| compound | space group | system | method | remark | result |
|---|---|---|---|---|---|
| cubic Y2O3 | #206 | Cu(Y), Y site in a shell of 6 O, mean radius 2.28 Å, charge states +1 and 0 with net moments of 1 μB and 2 μB respectively, the 0 state being metastable | HISS + one-dimensional multiphonon theory with HSE06 coupling | the host also self-traps holes; from an extrapolated curve; such values missed their lab check badly, and real capture can be far faster | direct multiphonon capture cross-section at 300 K (hole capture at charge 0) 1.2e-15 cm² |
| anatase (TiO2) | - | Zn(Ti), μ_tot(q = +2) = 2 μB, μ_tot(q = +1) = 1 μB | r2SCAN + one-dimensional multiphonon theory with HSE06 coupling | the same atoms are lower as another defect; one charge would lose its carrier to a band; the host also self-traps holes; from an extrapolated curve; such values missed their lab check badly, and real capture can be far faster | direct multiphonon capture cross-section at 300 K (hole capture at charge +1) 1.1e-17 cm² |
| beta-Si3N4 | - | H(i)–Vac(Si) center, M_tot = 0 μ_B at q = +1, M_tot = 1 μ_B at q = 0, metastable state at q = 0 | DD-r2SCAN + one-dimensional multiphonon theory with HSE06 coupling | the same atoms are lower as another defect; such values missed their lab check badly, and real capture can be far faster | direct multiphonon capture cross-section at 300 K (hole capture at charge 0) 2.6e-16 cm² |
| rutile GeO2 | P42/mnm | Mo on Ge's site, net spin 0 μB at charge +2 and 1 μB at charge +1 | HISS + one-dimensional multiphonon theory with HSE06 coupling | other routes probably dominate; such values missed their lab check badly, and real capture can be far faster | direct multiphonon capture cross-section at 300 K (hole capture at charge +1) 1.1e-21 cm² |
| alpha-Al2O3 | #167 | Pt(i), M_tot = 1 μ_B at q = -1, M_tot = 0 μ_B at q = -2, metastable state at q = -2 | HISS + one-dimensional multiphonon theory with HSE06 coupling | one charge is never the lowest (negative U); depends on where the coupling is taken; such values missed their lab check badly, and real capture can be far faster | direct multiphonon capture cross-section at 300 K (electron capture at charge -1) 1.5e-17 cm² |
| m-HfO2 | - | H(i)–S(O) center, 3-fold Hf-coordinated O site, mean distance 2.08 Å, total magnetic moment 0 μB for q = +3 and 1 μB for q = +2 | HSE06 + one-dimensional multiphonon theory | it has rearranged away from the named sites; one charge is never the lowest (negative U); the host also self-traps holes; other routes probably dominate; the repulsion is overstated; such values missed their lab check badly, and real capture can be far faster | direct multiphonon capture cross-section at 300 K (hole capture at charge +2) 9.2e-22 cm²; direct multiphonon capture cross-section at 150 K (hole capture at charge +2) 3e-23 cm²; direct multiphonon capture cross-section at 450 K (hole capture at charge +2) 4.2e-21 cm²; direct multiphonon capture coefficient at 300 K (hole capture at charge +2) 6.1e-15 cm³/s; activation energy of the capture cross-section near 300 K (hole capture at charge +2) 0.11 eV |
| c-BN | - | C(N), μ_tot(q = 0) = 1 μB, μ_tot(q = -1) = 0 μB | r2SCAN + one-dimensional multiphonon theory with HSE06 coupling | from an extrapolated curve; near or past the s-wave limit, so it only shows fast capture; such values missed their lab check badly, and real capture can be far faster | direct multiphonon capture cross-section at 300 K (hole capture at charge -1) 6.4e-13 cm² |
| GaN | - | Vac(Ga)–O(N) center, μ_tot(q = -1) = 1 μB, μ_tot(q = -2) = 0 μB | HSE06 + one-dimensional multiphonon theory | from an extrapolated curve; other routes probably dominate; such values missed their lab check badly, and real capture can be far faster | direct multiphonon capture cross-section at 300 K (hole capture at charge -2) 2.2e-20 cm²; direct multiphonon capture cross-section at 150 K (hole capture at charge -2) 1.2e-20 cm²; direct multiphonon capture cross-section at 450 K (hole capture at charge -2) 8.1e-20 cm²; direct multiphonon capture coefficient at 300 K (hole capture at charge -2) 2.2e-13 cm³/s; activation energy of the capture cross-section near 300 K (hole capture at charge -2) 0.06 eV |
| zinc blende SiC | - | Be(Si), μ_tot(q = -1) = 1 μB, μ_tot(q = -2) = 0 μB | HSE06 + one-dimensional multiphonon theory | from an extrapolated curve; other routes probably dominate; such values missed their lab check badly, and real capture can be far faster | direct multiphonon capture cross-section at 300 K (hole capture at charge -2) 7.5e-15 cm²; direct multiphonon capture cross-section at 450 K (hole capture at charge -2) 7e-15 cm²; direct multiphonon capture coefficient at 300 K (hole capture at charge -2) 6.6e-08 cm³/s; activation energy of the capture cross-section near 300 K (hole capture at charge -2) -0.01 eV |
| rutile SnO2 | P42/mnm | Ni on Sn's site, net spin 0 μB at charge 0 and 1 μB at charge -1, in a metastable form at charge -1 | DD-r2SCAN + one-dimensional multiphonon theory with HSE06 coupling | a lower electronic state was found; other routes probably dominate; depends on where the coupling is taken; such values missed their lab check badly, and real capture can be far faster | direct multiphonon capture cross-section at 300 K (hole capture at charge -1) 5e-20 cm² |
| zinc-blende GaSb | F-43m | vacancy of Ga, net spin 1 μB at charge -2 and 0 μB at charge -3 | DD-r2SCAN + one-dimensional multiphonon theory with HSE06 coupling | depends on the cell's size; from an extrapolated curve; other routes probably dominate; such values missed their lab check badly, and real capture can be far faster | direct multiphonon capture cross-section at 300 K (hole capture at charge -3) 1.1e-23 cm² |
| ZnO | - | Vac(O)–In(Zn) center, μ_tot(q = +2) = 1 μB, μ_tot(q = +1) = 0 μB | r2SCAN + one-dimensional multiphonon theory with HSE06 coupling | one charge is never the lowest (negative U); the pair isn't bound at some charges; one charge would lose its carrier to a band; other routes probably dominate; such values missed their lab check badly, and real capture can be far faster | direct multiphonon capture cross-section at 300 K (electron capture at charge +2) 1.6e-14 cm² |
| Si | - | O(i)–Au(Si) center, μ_tot(q = 0) = 1 μB, μ_tot(q = -1) = 0 μB | HISS + one-dimensional multiphonon theory with HSE06 coupling | from an extrapolated curve; other routes probably dominate; such values missed their lab check badly, and real capture can be far faster | direct multiphonon capture cross-section at 300 K (hole capture at charge -1) 4e-24 cm² |
| tetragonal ZrSiO4 | #141 | H(i), μ_tot(q = +1) = 0 μB, μ_tot(q = 0) = 1 μB | DD-r2SCAN + one-dimensional multiphonon theory with HSE06 coupling | one charge is never the lowest (negative U); from an extrapolated curve; near or past the s-wave limit, so it only shows fast capture; such values missed their lab check badly, and real capture can be far faster | direct multiphonon capture cross-section at 300 K (electron capture at charge +1) 4.1e-14 cm² |
| HfZrO4 | #7 | H(i)–F(O) center, O site, 1 Hf + 2 Zr neighbours at a mean 2.11 Å, net moment 1 μB at charge +1 and 0 μB at charge 0, metastable form at charge +1 | DD-r2SCAN + one-dimensional multiphonon theory with HSE06 coupling | one charge is never the lowest (negative U); the host also self-traps holes; depends on where the coupling is taken; such values missed their lab check badly, and real capture can be far faster | direct multiphonon capture cross-section at 300 K (hole capture at charge 0) 7.5e-16 cm² |
| monoclinic InGaZnO4 | #10 | Vac(In)–Mg(Zn) center, ordered-cation cell, In site, coordination number 6 (O), d_avg = 2.19 Å, M = 2 μB (q = -1), M = 1 μB (q = -2) | HSE06 + one-dimensional multiphonon theory | the same atoms are lower as another defect; the carrier changes its orbital on the way; from an extrapolated curve; such values missed their lab check badly, and real capture can be far faster | direct multiphonon capture cross-section at 300 K (electron capture at charge -1) 3.2e-18 cm²; direct multiphonon capture cross-section at 150 K (electron capture at charge -1) 6.3e-19 cm²; direct multiphonon capture cross-section at 450 K (electron capture at charge -1) 7e-18 cm²; direct multiphonon capture coefficient at 300 K (electron capture at charge -1) 7.6e-11 cm³/s; activation energy of the capture cross-section near 300 K (electron capture at charge -1) 0.06 eV |